First-principles data

MoWO6 (P4mm) was studied in PW91, where its E_form equals -2.14 eV/atom. The (110) face of tetragonal lanthanum carbide (11.0 Å thick) was studied in optB88-vdW, where its density of states N(E) averaged over approximately E_F ± 0.2 eV equals 0.358 states/eV per atom. Within PET-OMat-S (machine-learned potential), the (001) face of orthorhombic CoNi2Si6 (Immm, orthorhombic) (11.4 Å thick) is found to have a γ_surf of 1.31 J/m2. A neutral Se vacancy (next to 3 Mo) in TaMoS2Se2 (P3m1) (24-atom cell, from the pure elements) was studied in PBE+D3(BJ), where its E_f equals 3.28 eV. Neutral Ar in an interstitial position in rhombohedral GeSi9 (R3m, rhombohedral) (40-atom supercell) was studied in r²SCAN (remark: doubtful: the cell, or its vacuum, may be too small for this result), where its largest host-atom relaxation distance equals 1.447 Å. Within PBE+D3(BJ), a S-for-Br substitution in orthorhombic Ti2N2ClBr (Pmm2, orthorhombic) (substituted fraction x = 1/4) is found to have a lattice parameter along the a axis of 3.246 Å, a lattice parameter b of 3.940 Å, a c of 8.049 Å, an average distance from the dopant site to its 2 nearest neighbors of 2.409 Å and a per-atom volume change ΔV/V_0 of -0.924 %. orthorhombic trisodium phosphide (Immm, orthorhombic) was studied in PBEsol, where its G_Hill equals 14.76 GPa, its Hill-averaged Young's modulus equals 37.86 GPa, its isotropic Poisson ratio (VRH) equals 0.282, its polycrystalline longitudinal sound velocity equals 4.919 km/s, its shear sound speed (polycrystalline) equals 2.709 km/s and its θ_D from the mean sound velocity equals 327.8 K. Within r²SCAN, a neutral Ru vacancy in NbRu2Al (Fm-3m) (32-atom cell) is found to have a mean radial displacement of the defect's first coordination shell (positive outward) of -0.059 Å and a largest host-atom relaxation distance of 0.087 Å. A 2D sheet of trigonal MoSeTe (P-3m1, trigonal) (1L) was studied in rev-vdW-DF2 (remark: doubtful), where its valence band maximum below the vacuum level equals 4.99 eV. The (110) face of L10 iron platinum (11.4 Å thick) was studied in PBEsol, where its net magnetization equals 1.64 μB/atom. monoclinic In6Te2SeS3 (Cm, monoclinic) was studied in r²SCAN+D4, where its electron effective mass m* equals 0.15 mₑ. Within PBEsol, trigonal B3As2Sb (P3m1, trigonal) is found to have an E_form of 0.17 eV/atom. The (100) face of orthorhombic bismuth triselenide (Pnma, orthorhombic) (11.7 Å thick) was studied in HSE06@PBE, where its valence band maximum below the vacuum level equals 5.74 eV. Si substituting for As (site 5 of 5) in Ba7Ga4As9 (Pmmn) (1 in 18) was studied in r²SCAN (remark: doubtful), where its density of states N(E) averaged over approximately E_F ± 0.4 eV equals 0.145 states/eV per atom. Within MACE-MPA-0+D3(BJ) (machine-learned potential), a Zn-for-Ga substitution (site 4 of 4) in triclinic Ga4Te3S (P1, triclinic) (substituted fraction x = 1/16) is found to have a substitutional energy of 0.42 eV. Within optB86b-vdW, hexagonal WNbO4 (P-6m2, hexagonal) (remark: doubtful) is found to have a density of states N(E) averaged over approximately E_F ± 0.4 eV of 0.328 states/eV per atom.